Calculated properties

| Crystal | Symmetry | Functional | Result |
|---|---|---|---|
| CaPdO3 | Cmcm | PBEsol | Hill shear modulus 77.50 GPa; polycrystalline Young's modulus (Hill) 199.9 GPa; polycrystalline Poisson's ratio ν (Hill average) 0.290; longitudinal wave velocity of the polycrystalline aggregate 6.702 km/s; aggregate shear-wave velocity VS 3.647 km/s |
| Nb5W3 | P4/mmm | PET-OMAD-S (machine-learned potential) | Hill shear modulus 54.06 GPa; polycrystalline Young's modulus (Hill) 148.3 GPa; C11 279.8 GPa; C12 153.7 GPa; C13 148.9 GPa; C33 275.0 GPa |